Q: What does RPBE give for an isolated W adatom on Au(111) (remark: the same calculation in r2SCAN+rVV10 missed its lab check on barriers; the adatom is metastable, as it's lower once it enters or rearranges the surface)?
A: The surface exchange barrier is 0.062 eV.

Q: What does r2SCAN+rVV10 give for an isolated Cu adatom on Al(111) with 25% In in the top layer (remark: not checked against measurements; the adatom is metastable, as it's lower once it enters or rearranges the surface; the added element's arrangement is assumed)?
A: The surface exchange barrier is 0.392 eV.

Q: What does RPBE give for an isolated Cu adatom on Ta(110) with 25% Mg in the top layer (remark: not checked against measurements; the added element's arrangement is assumed)?
A: The surface exchange barrier is 1.003 eV.